Computed values

Task: estimate the r2SCAN result for CsEu(SeO4)2 [R-3].
Answer: electric field gradient V_zz at Cs 7.62 ×10²¹ V/m², η of the EFG at Cs 0.00, size of the Cs NMR quadrupolar coupling C_Q 0.632 MHz, highest pure quadrupole resonance frequency of cesium 0.135 MHz, electric field gradient V_zz at Se -5.70 ×10²¹ V/m² and η of the EFG at Se 0.00

Task: estimate the r2SCAN result for CoSbS₂ [R-3m].
Answer: electric field gradient V_zz at Co 3.21 ×10²¹ V/m², η of the EFG at Co 0.00, size of the Co NMR quadrupolar coupling C_Q 32.6 MHz, highest pure quadrupole resonance frequency of cobalt 6.99 MHz, electric field gradient V_zz at Sb 23.1 ×10²¹ V/m² and η of the EFG at Sb 0.00